{"formula": "Bi14MoO24 (bismuth molybdenum oxide)", "sg": "P1", "xc": "hybrid DFT (HSE06)", "volume [Å³/atom]": 17}